DFT results

Formula & System & Theory & Peak pull-back force F_max(Ru) [eV/Å] & Ruthenium height increase Δh at peak force [Å] & off-normal flight angle at the point of Ru escape [degrees] & Tangential kinetic energy of the ruthenium atom as it breaks free of the surface [eV] & Substrate kinetic energy as the ruthenium atom escapes from the surface [eV] & max. displacement in the slab as the Ru gets clear [Å] \\
\hline
clean Ru(0001) + 4.0 O/nm² & recoil ejection of Ru from the surface, kick along the outward normal to Ru, 9 Ru-Ru and 1 Ru-O bonds to the surface, 1.13 Å below the highest atom, 0.76 nm² cell at 0 K, one trajectory at 9.804 eV recoil & r2SCAN molecular dynamics & 4.05 & 0.49 & 18 & 0.08 & 0.42 & 0.21 \\